DFT results

formula; symmetry; functional; calculated bandgap [eV]
Ti3Br2Cl4; P1; r²SCAN+D3(BJ); 0.83